DFT results

According to TASK on r2SCAN geometries, SiGe:Al (F-43m, N_Al = 7.3×10²⁰ cm⁻³, 3.12% of Si sites) (atomically ordered alloy, neutral dopants on a regular lattice, r2SCAN cell of the dopant-free crystal, SOC off) (remark: not checked against measurements) has an EV − EF (undoped host with the same number of holes in jellium) of 0.329 eV.
According to ωB97X-D3(BJ), gaseous RhCp(CO) (name: carbonyl(cyclopentadienyl)rhodium) (remark: a ground state's spin is unsure) has a zero-point vibrational energy (ZPVE) of 2.500 eV.